{"compound": "BaCr5Fe3", "space_group": "P-3m1, no. 164", "method": "r²SCAN", "remark": "the magnetic order is undecided", "magnetic moment [μB per atom]": 0.5}
{"compound": "SrZn3O4", "space_group": "P3121", "method": "r²SCAN", "magnetic moment [μB per atom]": 0.0}
{"compound": "MnIn2AlO6", "space_group": "P-6m2", "method": "r²SCAN", "remark": "the magnetic order is undecided", "magnetic moment [μB per atom]": 0.0}
{"compound": "K2CrMnH7", "space_group": "Pca2_1, no. 29", "method": "r²SCAN", "magnetic moment [μB per atom]": 0.0}
{"compound": "ZrW", "space_group": "R-3m, no. 166", "method": "r²SCAN", "magnetic moment [μB per atom]": 0.0}
{"compound": "Li22Mg5Mn4N18", "space_group": "P1, no. 1", "method": "r²SCANh", "remark": "the magnetic order is undecided", "magnetic moment [μB per atom]": 0.1}
{"compound": "Sc2Te2Se", "space_group": "Immm, no. 71", "method": "r²SCAN+rVV10", "magnetic moment [μB per atom]": 0.0}
{"compound": "V5CrGa3N3", "space_group": "P31m, no. 157", "method": "r²SCAN", "remark": "the magnetic order is undecided", "magnetic moment [μB per atom]": 0.0}
{"compound": "CoFe3In3SnO12", "space_group": "P6_3mc, no. 186", "method": "HSE", "remark": "the magnetic order is undecided", "magnetic moment [μB per atom]": 0.0}
{"compound": "Cs7(CN)Br6", "space_group": "R3, no. 146", "method": "r²SCANh", "magnetic moment [μB per atom]": 0.0}
{"compound": "NiFeAl2S5", "space_group": "Cm, no. 8", "method": "r²SCAN+rVV10", "remark": "the magnetic order is undecided", "magnetic moment [μB per atom]": 0.1}
{"compound": "NbCrGe", "space_group": "P4/nmm", "method": "r²SCAN", "magnetic moment [μB per atom]": 0.0}